[hybrid DFT (HSE06)] HgSe4 (P3_121): computed energy gap = 1.83 eV
[DFT (r2SCAN)] LaAu2Hg3 (P6/mmm): computed energy gap = 0.00 eV